Calculated properties

Formula; Case; Method; Remark; Zn 1s binding energy shift in the initial-state approximation, relative to the Zn mean in the pristine film [eV]; Zn 1s binding energy shift in the initial-state approximation, relative to the same atom without the defect [eV]
amorphous InGaZnO4; "Zn atom (bonded to 4 O and 1 H; to 5 O without the defect; 2.15 Å from the defect) at an O vacancy holding one H (charge +1; as H on metal; the missing O was bonded to 1 In, 2 Ga and 1 Zn; nearest metals Ga at 1.8 Å, Zn at 2.1 Å, In at 2.3 Å, Ga at 2.3 Å and Ga at 3.4 Å)"; r2SCAN; "not checked against measurements; a learned potential made the glass; without the cell's charged background, about 0.2 eV higher per unit of positive charge; with the core hole its sign may differ"; 0.23; 0.50